DFT results

A free-standing 0.43 nm diameter [100] nanowire of NiSi2 [Fm-3m] (6 atoms per repeat, as Ni2Si4, 300 K, current along the wire) was studied in PBEsol on rescaled r²SCAN geometries (remark: not checked against measurements; partly reconstructed from the ideal cut), where its ballistic quantum conductance at ΔE_F = -0.2 eV equals 1.02 G₀, its ballistic quantum conductance at ΔE_F = -0.1 eV equals 0.706 G₀, its ballistic quantum conductance at ΔE_F = +0.1 eV equals 0.999 G₀ and its ballistic quantum conductance at ΔE_F = +0.2 eV equals 1.96 G₀.
A free-standing 0.76 nm diameter [100] nanowire of TiSi [Pnma] (20 atoms per repeat, as Ti10Si10, 300 K, current along the wire) was studied in RPBE on rescaled r²SCAN geometries (remark: not checked against measurements; functionals differ widely on its moments), where its G_ball equals 1.85 G₀, its area-specific ballistic conductance G_bal/A equals 0.310 ×10¹⁵ S/m², its specific ballistic conductance (G/A) divided by its bulk value equals 1.28, its (σ/τ)/(σ/τ)_bulk at equal constant τ equals 0.687 and its relative contribution of the majority spin channel to the total ballistic conductance equals 55 %.
An isolated [2-1-10] nanowire with a diameter of 1.23 nm, made of osmium [P63/mmc] (temperature 300 K, axial current flow, 23 atoms in the 1D unit cell) was studied in PBEsol on rescaled r²SCAN geometries (remark: not checked against measurements; functionals differ widely on its moments; its moments gain little, and may vanish with more k-points), where its ballistic quantum conductance at ΔE_F = -0.2 eV equals 21.9 G₀, its ballistic quantum conductance at ΔE_F = -0.1 eV equals 21.2 G₀, its ballistic quantum conductance at ΔE_F = +0.1 eV equals 20.7 G₀ and its ballistic quantum conductance at ΔE_F = +0.2 eV equals 20.0 G₀.
A free-standing 0.82 nm diameter [110] nanowire of MoSi2 [I4/mmm] (18 atoms per repeat, as Mo6Si12, 300 K, current along the wire) was studied in DFT-r2SCAN (remark: not checked against measurements; magnetic here, unlike the bulk, perhaps spuriously; functionals differ widely on its moments; its moments gain little, and may vanish with more k-points), where its G_ball equals 4.37 G₀, its area-specific ballistic conductance G_bal/A equals 0.637 ×10¹⁵ S/m², its specific ballistic conductance (G/A) divided by its bulk value equals 5.66, its (σ/τ)/(σ/τ)_bulk at equal constant τ equals 4.86 and its relative contribution of the majority spin channel to the total ballistic conductance equals 53 %.
Within PBEsol + non-self-consistent spin-orbit coupling on rescaled r²SCAN geometries, an isolated [100] nanowire with a diameter of 0.59 nm, made of IrAl [Pm-3m] (periodic Al3Ir3 cell of 6 atoms, current parallel to the wire, at 300 K) (remark: not checked against measurements; functionals differ widely on its moments; its moments gain little, and may vanish with more k-points) is found to have a ballistic quantum conductance at ΔE_F = -0.2 eV of 4.00 G₀, a ballistic quantum conductance at ΔE_F = -0.1 eV of 4.51 G₀, a ballistic quantum conductance at ΔE_F = +0.1 eV of 3.98 G₀ and a ballistic quantum conductance at ΔE_F = +0.2 eV of 3.50 G₀.
A free-standing 0.84 nm diameter [111] nanowire of CoAl [Pm-3m] (24 atoms per repeat, as Al12Co12, 300 K, current along the wire) was studied in RPBE on rescaled PBEsol geometries (remark: not checked against measurements), where its G_ball equals 5.54 G₀, its area-specific ballistic conductance G_bal/A equals 0.752 ×10¹⁵ S/m², its specific ballistic conductance (G/A) divided by its bulk value equals 1.78, its (σ/τ)/(σ/τ)_bulk at equal constant τ equals 1.11 and its relative contribution of the majority spin channel to the total ballistic conductance equals 40 %.
An isolated [100] nanowire with a diameter of 1.19 nm, made of nickel monosilicide [Pnma] (periodic Ni24Si24 cell of 48 atoms, current parallel to the wire, at 300 K) was studied in DFT-r2SCAN (remark: not checked against measurements), where its ballistic quantum conductance at ΔE_F = -0.2 eV equals 4.38 G₀, its ballistic quantum conductance at ΔE_F = -0.1 eV equals 4.65 G₀, its ballistic quantum conductance at ΔE_F = +0.1 eV equals 4.07 G₀ and its ballistic quantum conductance at ΔE_F = +0.2 eV equals 4.95 G₀.
An isolated [111] nanowire with a diameter of 0.81 nm, made of iridium [Fm-3m] (temperature 300 K, axial current flow, 24 atoms in the 1D unit cell) was studied in DFT-r2SCAN (remark: not checked against measurements; magnetic here, unlike the bulk, perhaps spuriously; functionals differ widely on its moments; another spin state competes; the k-mesh may miscount a channel), where its ballistic quantum conductance at ΔE_F = -0.2 eV equals 3.63 G₀, its ballistic quantum conductance at ΔE_F = -0.1 eV equals 2.44 G₀, its ballistic quantum conductance at ΔE_F = +0.1 eV equals 1.73 G₀ and its ballistic quantum conductance at ΔE_F = +0.2 eV equals 3.07 G₀.
An isolated [111] nanowire with a diameter of 0.59 nm, made of PtAl [P213] (periodic Al8Pt8 cell of 16 atoms, current parallel to the wire, at 300 K) was studied in PBEsol on rescaled r²SCAN geometries (remark: not checked against measurements; partly reconstructed from the ideal cut), where its G_ball equals 1.16 G₀, its area-specific ballistic conductance G_bal/A equals 0.328 ×10¹⁵ S/m², its specific ballistic conductance (G/A) divided by its bulk value equals 1.57 and its (σ/τ)/(σ/τ)_bulk at equal constant τ equals 0.814.
Within DFT-r2SCAN, a free-standing 0.47 nm diameter [111] nanowire of W [Im-3m] (3 atoms per repeat, 300 K, current along the wire) (remark: not checked against measurements; magnetic here, unlike the bulk, perhaps spuriously; functionals differ widely on its moments; another spin state competes) is found to have a G_ball of 4.65 G₀, an area-specific ballistic conductance G_bal/A of 2.06 ×10¹⁵ S/m², a specific ballistic conductance (G/A) divided by its bulk value of 2.48, a (σ/τ)/(σ/τ)_bulk at equal constant τ of 2.01 and a relative contribution of the majority spin channel to the total ballistic conductance of 64 %.
Within DFT-r2SCAN, an isolated [100] nanowire with a diameter of 0.45 nm, made of copper [Fm-3m] (temperature 300 K, axial current flow, 5 atoms in the 1D unit cell) (remark: not checked against measurements; very sensitive to the Fermi level) is found to have a ballistic quantum conductance at ΔE_F = -0.2 eV of 1.09 G₀, a ballistic quantum conductance at ΔE_F = -0.1 eV of 1.01 G₀, a ballistic quantum conductance at ΔE_F = +0.1 eV of 2.84 G₀ and a ballistic quantum conductance at ΔE_F = +0.2 eV of 3.01 G₀.
Within PBEsol on rescaled r²SCAN geometries, a free-standing 0.86 nm diameter [110] nanowire of RhSi [P213] (30 atoms per repeat, as Rh15Si15, 300 K, current along the wire) (remark: not checked against measurements; functionals differ widely on its moments; the k-mesh may miscount a channel) is found to have a G_ball of 1.39 G₀, an area-specific ballistic conductance G_bal/A of 0.186 ×10¹⁵ S/m², a specific ballistic conductance (G/A) divided by its bulk value of 1.85 and a (σ/τ)/(σ/τ)_bulk at equal constant τ of 0.781.
Within PBEsol + non-self-consistent spin-orbit coupling on rescaled r²SCAN geometries, a free-standing 1.04 nm diameter [110] nanowire of Au [Fm-3m] (14 atoms per repeat, 300 K, current along the wire) (remark: not checked against measurements) is found to have a G_ball of 11.7 G₀, an area-specific ballistic conductance G_bal/A of 1.10 ×10¹⁵ S/m², a specific ballistic conductance (G/A) divided by its bulk value of 1.20 and a (σ/τ)/(σ/τ)_bulk at equal constant τ of 1.07.
An isolated [111] nanowire with a diameter of 0.96 nm, made of rhodium aluminide [Pm-3m] (periodic Al14Rh14 cell of 28 atoms, current parallel to the wire, at 300 K) was studied in RPBE on rescaled r²SCAN geometries (remark: not checked against measurements), where its ballistic quantum conductance at ΔE_F = -0.2 eV equals 1.87 G₀, its ballistic quantum conductance at ΔE_F = -0.1 eV equals 3.22 G₀, its ballistic quantum conductance at ΔE_F = +0.1 eV equals 3.07 G₀ and its ballistic quantum conductance at ΔE_F = +0.2 eV equals 3.73 G₀.
An isolated [001] nanowire with a diameter of 0.42 nm, made of iridium monosilicide [Pnma] (periodic Ir3Si3 cell of 6 atoms, current parallel to the wire, at 300 K) was studied in DFT-r2SCAN (remark: not checked against measurements; partly reconstructed from the ideal cut; magnetic here, unlike the bulk, perhaps spuriously), where its ballistic quantum conductance at ΔE_F = -0.2 eV equals 0.608 G₀, its ballistic quantum conductance at ΔE_F = -0.1 eV equals 0.0625 G₀, its ballistic quantum conductance at ΔE_F = +0.1 eV equals 0.0770 G₀ and its ballistic quantum conductance at ΔE_F = +0.2 eV equals 0.705 G₀.
Within RPBE on rescaled r²SCAN geometries, an isolated [111] nanowire with a diameter of 0.85 nm, made of nickel monoaluminide [Pm-3m] (periodic Al12Ni12 cell of 24 atoms, current parallel to the wire, at 300 K) (remark: not checked against measurements) is found to have a G_ball of 7.44 G₀, an area-specific ballistic conductance G_bal/A of 0.980 ×10¹⁵ S/m², a specific ballistic conductance (G/A) divided by its bulk value of 0.936 and a (σ/τ)/(σ/τ)_bulk at equal constant τ of 0.672.
Within PBEsol + non-self-consistent spin-orbit coupling on rescaled r²SCAN geometries, a free-standing 1.18 nm diameter [0001] nanowire of MoP [P-6m2] (24 atoms per repeat, as Mo12P12, 300 K, current along the wire) (remark: not checked against measurements) is found to have a G_ball of 10.2 G₀, an area-specific ballistic conductance G_bal/A of 0.739 ×10¹⁵ S/m², a specific ballistic conductance (G/A) divided by its bulk value of 0.976 and a (σ/τ)/(σ/τ)_bulk at equal constant τ of 0.587.
Within DFT-r2SCAN, an isolated [001] nanowire with a diameter of 0.77 nm, made of tungsten disilicide [I4/mmm] (periodic W9Si18 cell of 27 atoms, current parallel to the wire, at 300 K) (remark: not checked against measurements; magnetic here, unlike the bulk, perhaps spuriously; not relaxed again in its lowest spin state; another spin state competes; the k-mesh may miscount a channel) is found to have a ballistic quantum conductance at ΔE_F = -0.2 eV of 7.20 G₀, a ballistic quantum conductance at ΔE_F = -0.1 eV of 7.84 G₀, a ballistic quantum conductance at ΔE_F = +0.1 eV of 5.06 G₀ and a ballistic quantum conductance at ΔE_F = +0.2 eV of 4.39 G₀.
An isolated [100] nanowire with a diameter of 0.62 nm, made of tantalum arsenide [I41md] (periodic Ta3As3 cell of 6 atoms, current parallel to the wire, at 300 K) was studied in RPBE on rescaled r²SCAN geometries (remark: not checked against measurements), where its G_ball equals 5.00 G₀, its area-specific ballistic conductance G_bal/A equals 1.25 ×10¹⁵ S/m², its specific ballistic conductance (G/A) divided by its bulk value equals 31.0 and its (σ/τ)/(σ/τ)_bulk at equal constant τ equals 31.1.
An isolated [110] nanowire with a diameter of 0.6 nm, made of molybdenum [Im-3m] (temperature 300 K, axial current flow, 8 atoms in the 1D unit cell) was studied in PBEsol + non-self-consistent spin-orbit coupling on rescaled r²SCAN geometries (remark: not checked against measurements; functionals differ widely on its moments; the k-mesh may miscount a channel), where its ballistic quantum conductance at ΔE_F = -0.2 eV equals 3.89 G₀, its ballistic quantum conductance at ΔE_F = -0.1 eV equals 3.94 G₀, its ballistic quantum conductance at ΔE_F = +0.1 eV equals 2.73 G₀ and its ballistic quantum conductance at ΔE_F = +0.2 eV equals 1.63 G₀.
Within RPBE on rescaled r²SCAN geometries, an isolated [110] nanowire with a diameter of 1.63 nm, made of cobalt disilicide [Fm-3m] (periodic Co21Si42 cell of 63 atoms, current parallel to the wire, at 300 K) (remark: not checked against measurements; the k-mesh may miscount a channel) is found to have a ballistic quantum conductance at ΔE_F = -0.2 eV of 17.0 G₀, a ballistic quantum conductance at ΔE_F = -0.1 eV of 16.1 G₀, a ballistic quantum conductance at ΔE_F = +0.1 eV of 17.0 G₀ and a ballistic quantum conductance at ΔE_F = +0.2 eV of 16.3 G₀.
Within PBEsol on rescaled r²SCAN geometries, a free-standing 0.43 nm diameter [111] nanowire of RuSi [Pm-3m] (6 atoms per repeat, as Ru3Si3, 300 K, current along the wire) (remark: not checked against measurements) is found to have a ballistic quantum conductance at ΔE_F = -0.2 eV of 1.56 G₀, a ballistic quantum conductance at ΔE_F = -0.1 eV of 1.62 G₀, a ballistic quantum conductance at ΔE_F = +0.1 eV of 2.92 G₀ and a ballistic quantum conductance at ΔE_F = +0.2 eV of 2.61 G₀.
Within PBEsol on rescaled r²SCAN geometries, a free-standing 0.78 nm diameter [111] nanowire of Al3Sc [Pm-3m] (20 atoms per repeat, as Al15Sc5, 300 K, current along the wire) (remark: not checked against measurements; run without spin, though it may be magnetic) is found to have a G_ball of 1.50 G₀, an area-specific ballistic conductance G_bal/A of 0.243 ×10¹⁵ S/m², a specific ballistic conductance (G/A) divided by its bulk value of 0.441 and a (σ/τ)/(σ/τ)_bulk at equal constant τ of 0.0989.
A free-standing 0.65 nm diameter [100] nanowire of Nb [Im-3m] (6 atoms per repeat, 300 K, current along the wire) was studied in DFT-r2SCAN (remark: not checked against measurements; magnetic here, unlike the bulk, perhaps spuriously; functionals differ widely on its moments; its moments gain little, and may vanish with more k-points), where its ballistic quantum conductance at ΔE_F = -0.2 eV equals 7.38 G₀, its ballistic quantum conductance at ΔE_F = -0.1 eV equals 7.60 G₀, its ballistic quantum conductance at ΔE_F = +0.1 eV equals 6.08 G₀ and its ballistic quantum conductance at ΔE_F = +0.2 eV equals 7.73 G₀.